Calculated properties

compound & space group & functional & remark & mean electron effective mass [electron masses] \\
\hline
Ba₃MgC₄N₈ & R3̄m & PBEsol & - & 0.58 \\
Ga₇P₅As₂ & R3m & SCAN+rVV10 & - & 0.20 \\
Mg3Nb2O8 & C2/m & r2SCAN & - & 2.48 \\
Mg₂Zn₃CdSe₄Te₂ & Cm & r2SCAN & - & 0.13 \\
GeHf₂C₃ & P3m1 & r2SCAN & doubtful & 0.67 \\
LuAgF4 & P4/mmm & r2SCAN & - & 0.54 \\
BaAlInSe₂Te₂ & Ama2 & r2SCAN+D3(BJ)-ATM & - & 0.43 \\
ZnGeN2 & I-42d & WC & - & 0.17 \\
Ca₂TiO₄ & Pbam & vdW-DF3-opt1 & - & 1.87 \\
NaYSeTe & R3m & mTASK & - & 0.52 \\
CaInO₂I & C2/m & PBEsol & - & 0.30 \\
CsRb₅C₂O₆F₂ & Pm & HSE06 & - & 0.56 \\